Q: What does r²SCAN+rVV10 shifted to the HSE06 gap give for RbAgB2Cl8 (R-3)?
A: The refractive index extrapolated to infinite wavelength is 1.75, the high-frequency dielectric constant is 3.06, the n at 589 nm is 1.77, the long-wavelength Δn is 0.004, the Δn(589 nm) is 0.004 and the Vd is 51.

Task: estimate the r²SCAN+rVV10 shifted to the HSE06 gap result for PuIn2RbI6 (R3).
Answer: refractive index extrapolated to infinite wavelength 2.06, high-frequency dielectric constant 4.25, n at 589 nm 2.26, long-wavelength Δn 0.038, Δn(589 nm) 0.170 and direct optical absorption onset E_onset at 1 μm⁻¹ 2.09 eV

Q: What does r²SCAN+rVV10 shifted to the HSE06 gap give for AuTlPSe2S (C2/m)?
A: The refractive index extrapolated to infinite wavelength is 2.78, the high-frequency dielectric constant is 7.75, the n at 589 nm is 3.09, the long-wavelength Δn is 0.029, the Δn(589 nm) is 0.122 and the direct optical absorption onset E_onset at 1 μm⁻¹ is 2.31 eV.

Task: estimate the r²SCAN+rVV10 shifted to the HSE06 gap result for C22H27Cl2NSn (C2).
Answer: refractive index extrapolated to infinite wavelength 1.75, high-frequency dielectric constant 3.07, n at 589 nm 1.79, long-wavelength Δn 0.017, Δn(589 nm) 0.021 and Vd 27

Task: estimate the r²SCAN shifted to the HSE06 gap + spin-orbit coupling result for AsTeAt (P3m1).
Answer: refractive index extrapolated to infinite wavelength 4.96, high-frequency dielectric constant 24.6, n at 589 nm 4.66, long-wavelength Δn 1.093, Δn(589 nm) 0.331 and direct optical absorption onset E_onset at 1 μm⁻¹ 0.79 eV

Task: estimate the r²SCAN+U shifted to the HSE06 gap result for MoY3O6 (R-3).
Answer: refractive index extrapolated to infinite wavelength 2.03, high-frequency dielectric constant 4.13, n at 589 nm 2.08, long-wavelength Δn 0.007, Δn(589 nm) 0.006 and Vd 29

Task: estimate the r²SCAN shifted to the HSE06 gap result for LiCaBO3 (Pbca).
Answer: refractive index extrapolated to infinite wavelength 1.67, high-frequency dielectric constant 2.80, n at 589 nm 1.69, long-wavelength Δn 0.049, Δn(589 nm) 0.051 and Vd 65

Q: What does r²SCAN+rVV10 shifted to the HSE06 gap give for C10H18N4O2 (P21212)?
A: The refractive index extrapolated to infinite wavelength is 1.64, the high-frequency dielectric constant is 2.69, the n at 589 nm is 1.66, the long-wavelength Δn is 0.035, the Δn(589 nm) is 0.037 and the Vd is 59.

Task: estimate the r²SCAN shifted to the HSE06 gap result for KNaLaBiO5 (P4/nmm).
Answer: refractive index extrapolated to infinite wavelength 1.91, high-frequency dielectric constant 3.64, n at 589 nm 1.99, long-wavelength Δn 0.013, Δn(589 nm) 0.016 and Vd 13

Task: estimate the r²SCAN+rVV10 shifted to the HSE06 gap result for ordered SnTe0.5Se1.5 (Pm).
Answer: refractive index extrapolated to infinite wavelength 3.44, high-frequency dielectric constant 11.8, n at 589 nm 3.72, long-wavelength Δn 0.168, Δn(589 nm) 0.115 and direct optical absorption onset E_onset at 1 μm⁻¹ 0.76 eV

Task: estimate the r²SCAN+U shifted to the HSE06 gap result for Mn3Fr4F10 (I4/mmm).
Answer: refractive index extrapolated to infinite wavelength 1.62, high-frequency dielectric constant 2.61, n at 589 nm 1.63, long-wavelength Δn 0.000, Δn(589 nm) 0.000 and Vd 70

Task: estimate the r²SCAN+U shifted to the HSE06 gap result for CrLi3F6 (C2/c).
Answer: refractive index extrapolated to infinite wavelength 1.46, high-frequency dielectric constant 2.12, n at 589 nm 1.46, long-wavelength Δn 0.014, Δn(589 nm) 0.015 and Vd 78

Task: estimate the r²SCAN+rVV10 shifted to the HSE06 gap result for C11H11BrO2S (Cc).
Answer: refractive index extrapolated to infinite wavelength 1.79, high-frequency dielectric constant 3.21, n at 589 nm 1.84, long-wavelength Δn 0.075, Δn(589 nm) 0.081 and Vd 22

Task: estimate the r²SCAN shifted to the HSE06 gap result for MoTh3N6 (Cmc21).
Answer: refractive index extrapolated to infinite wavelength 2.67, high-frequency dielectric constant 7.12, n at 589 nm 2.82, long-wavelength Δn 0.075, Δn(589 nm) 0.089 and Vd 14

Task: estimate the r²SCAN+U shifted to the HSE06 gap result for UTlK2Cl6 (C2/m).
Answer: refractive index extrapolated to infinite wavelength 1.70, high-frequency dielectric constant 2.90, n at 589 nm 1.75, long-wavelength Δn 0.016, Δn(589 nm) 0.020 and Vd 16

Q: What does r²SCAN+rVV10 shifted to the HSE06 gap give for Np3BiRb4Te8 (R-3m)?
A: The refractive index extrapolated to infinite wavelength is 2.62, the high-frequency dielectric constant is 6.84, the n at 589 nm is 3.06, the long-wavelength Δn is 0.290, the Δn(589 nm) is 0.649 and the direct optical absorption onset E_onset at 1 μm⁻¹ is 1.86 eV.

Task: estimate the r²SCAN+rVV10 shifted to the HSE06 gap result for NpPbAg2Br8 (P-1).
Answer: refractive index extrapolated to infinite wavelength 2.10, high-frequency dielectric constant 4.41, n at 589 nm 2.26, long-wavelength Δn 0.145, Δn(589 nm) 0.281 and direct optical absorption onset E_onset at 1 μm⁻¹ 2.03 eV

Task: estimate the r²SCAN+rVV10 shifted to the HSE06 gap result for C22H16F6O2S2 (P-1).
Answer: refractive index extrapolated to infinite wavelength 1.81, high-frequency dielectric constant 3.27, n at 589 nm 1.90, long-wavelength Δn 0.469, Δn(589 nm) 0.617 and Vd 9.1

Q: What does r²SCAN+U+rVV10 shifted to the HSE06 gap give for WK3Br2Cl6 (C2/m)?
A: The refractive index extrapolated to infinite wavelength is 1.90, the high-frequency dielectric constant is 3.60, the n at 589 nm is 1.85, the long-wavelength Δn is 0.060, the Δn(589 nm) is 0.125 and the direct optical absorption onset E_onset at 1 μm⁻¹ is 1.46 eV.

Task: estimate the r²SCAN shifted to the HSE06 gap result for BeMgSi2P4 (I-4).
Answer: refractive index extrapolated to infinite wavelength 2.86, high-frequency dielectric constant 8.17, n at 589 nm 3.11, long-wavelength Δn 0.032, Δn(589 nm) 0.046 and direct optical absorption onset E_onset at 1 μm⁻¹ 2.79 eV

Q: What does r²SCAN+U shifted to the HSE06 gap give for KMoF4 (P-1)?
A: The refractive index extrapolated to infinite wavelength is 1.54, the high-frequency dielectric constant is 2.36, the n at 589 nm is 1.55, the long-wavelength Δn is 0.039, the Δn(589 nm) is 0.039 and the Vd is 49.

Task: estimate the r²SCAN shifted to the HSE06 gap result for AgKCO3 (Ibca).
Answer: refractive index extrapolated to infinite wavelength 1.81, high-frequency dielectric constant 3.28, n at 589 nm 1.85, long-wavelength Δn 0.070, Δn(589 nm) 0.069 and Vd 25

Q: What does r²SCAN shifted to the HSE06 gap give for TaYO4 (P21/c)?
A: The refractive index extrapolated to infinite wavelength is 2.07, the high-frequency dielectric constant is 4.28, the n at 589 nm is 2.11, the long-wavelength Δn is 0.055, the Δn(589 nm) is 0.060 and the Vd is 36.

Q: What does r²SCAN shifted to the HSE06 gap give for Zn3Fr2F8 (C2/m)?
A: The refractive index extrapolated to infinite wavelength is 1.51, the high-frequency dielectric constant is 2.27, the n at 589 nm is 1.52, the long-wavelength Δn is 0.017, the Δn(589 nm) is 0.017 and the Vd is 81.